Calculated properties

Q: What does PBEsol give for hafnium replacing titanium in Sr$_{2}$TiNbO$_{6}$ (P4/mmm, #123) (1-in-4 replacement) (remark: doubtful: the cell's symmetry or starting geometry may have kept it from a lower structure)?
A: The substitution energy E$_{sub}$ is -0.23 eV.

Q: What does PBEsol give for arsenic replacing tellurium in Li$_{5}$GaN$_{2}$Te (P4/mmm, #123) (1-in-4 replacement)?
A: The substitution energy E$_{sub}$ is 1.11 eV.

Q: What does r2SCAN give for calcium replacing scandium in half-Heusler ScPtSb (1-in-16 replacement) (remark: doubtful)?
A: The substitution energy E$_{sub}$ is 0.73 eV.

Q: What does LDA give for indium replacing molybdenum (site 2 of 2) in TiMoN$_{2}$ (P3m1, #156) (1-in-8 replacement) (remark: doubtful: it includes the strain energy of another functional's geometry)?
A: The substitution energy E$_{sub}$ is 3.88 eV.

Task: estimate the PBE result for gallium replacing silicon (site 2 of 3) in Ge$_{7}$Si$_{3}$ (Cm, #8) (1-in-9 replacement) (remark: doubtful).
Answer: substitution energy E$_{sub}$ 0.14 eV

Q: What does PBE+D3(BJ) give for chromium replacing molybdenum in WMoS$_{2}$Se$_{2}$ (P$\bar{6}$m2, #187) (1-in-4 replacement) (remark: doubtful)?
A: The substitution energy E$_{sub}$ is 0.91 eV.

Q: What does PBE+D3(BJ) give for vanadium replacing niobium in NbWSe$_{3}$Te (P3m1, #156) (1-in-4 replacement)?
A: The substitution energy E$_{sub}$ is 0.27 eV.

Task: estimate the PBEsol result for zinc replacing gallium in SrLaGaO$_{4}$ (I4mm, #107) (1-in-5 replacement).
Answer: substitution energy E$_{sub}$ 2.92 eV

Q: What does PBE give for aluminum replacing lead (site 3 of 3) in Pb$_{5}$SnSe$_{6}$ (P2/m, #10) (1-in-10 replacement)?
A: The substitution energy E$_{sub}$ is 0.54 eV.

Task: estimate the LDA result for phosphorus replacing carbon in Hf$_{2}$InC MAX phase (P6$_{3}$/mmc, #194) (1-in-8 replacement).
Answer: substitution energy E$_{sub}$ 0.58 eV

Q: What does LDA give for germanium replacing aluminum (site 1 of 2) in ScAlN$_{2}$ (Cm, #8) (1-in-9 replacement) (remark: doubtful: it includes the strain energy of another functional's geometry)?
A: The substitution energy E$_{sub}$ is 3.19 eV.

Task: estimate the MACE-MPA-0 (machine-learned potential) result for lead replacing scandium in Sc$_{2}$InAlN$_{4}$ (C2/m, #12) (1-in-8 replacement).
Answer: substitution energy E$_{sub}$ 7.00 eV

Q: What does PBE+D3(BJ) give for iodine replacing tellurium (site 1 of 4) in NbWSe$_{2}$Te$_{2}$ (P3m1, #156) (1-in-12 replacement)?
A: The substitution energy E$_{sub}$ is 0.48 eV.

Task: estimate the r2SCAN result for germanium replacing aluminum in In$_{2}$GaAlP$_{4}$ (P3m1, #156) (1-in-4 replacement) (remark: doubtful: it includes the strain energy of another functional's geometry).
Answer: substitution energy E$_{sub}$ 2.04 eV

Q: What does PBE give for germanium replacing phosphorus (site 2 of 2) in Al$_{4}$P$_{3}$As (P$\bar{4}$m2, #115) ((001)-oriented, in-plane biaxial strain of +1.5%, 1 of 12 sites doped)?
A: The substitution energy E$_{sub}$ is 2.29 eV.

Q: What does vdW-DF-cx give for arsenic replacing sulfur (site 1 of 6) in CdZn$_{5}$S$_{6}$ (P3m1, #156) (1-in-18 replacement) (remark: doubtful: it includes the strain energy of another functional's geometry)?
A: The substitution energy E$_{sub}$ is 2.73 eV.

Task: estimate the LDA result for bromine replacing sulfur in ZrSnSSe$_{3}$ (P3m1, #156) (1-in-4 replacement).
Answer: substitution energy E$_{sub}$ -0.17 eV

Task: estimate the PBE result for cadmium replacing gallium in B2 NiGa (Pm$\bar{3}$m, #221) (1-in-16 replacement).
Answer: substitution energy E$_{sub}$ 0.74 eV

Task: estimate the LDA result for nitrogen replacing oxygen (site 2 of 3) in MoO$_{3}$-II (1-in-24 replacement) (remark: doubtful: it includes the strain energy of another functional's geometry).
Answer: substitution energy E$_{sub}$ 4.35 eV

Task: estimate the LDA result for boron replacing silicon (site 4 of 5) in SnSi$_{5}$ (P$\bar{3}$m1, #164) (1-in-30 replacement).
Answer: substitution energy E$_{sub}$ 0.17 eV

Q: What does LDA give for arsenic replacing tellurium (site 3 of 3) in Mo$_{2}$STe$_{3}$ (P3m1, #156) (1-in-12 replacement) (remark: doubtful: it includes the strain energy of another functional's geometry)?
A: The substitution energy E$_{sub}$ is 0.25 eV.

Q: What does PBEsol give for arsenic replacing oxygen (site 2 of 3) in TiSi$_{3}$O$_{8}$ (Immm, #71) (1-in-24 replacement)?
A: The substitution energy E$_{sub}$ is 9.57 eV.

Q: What does PBE give for arsenic replacing nitrogen (next to 6 Ta) in TaWN$_{2}$ (Pmm2, #25) (1-in-12 replacement)?
A: The substitution energy E$_{sub}$ is 4.61 eV.

Task: estimate the LDA result for antimony replacing selenium (site 2 of 2) in SnPt$_{3}$S$_{6}$Se$_{2}$ (P3m1, #156) (1-in-6 replacement) (remark: doubtful: it includes the strain energy of another functional's geometry).
Answer: substitution energy E$_{sub}$ 0.56 eV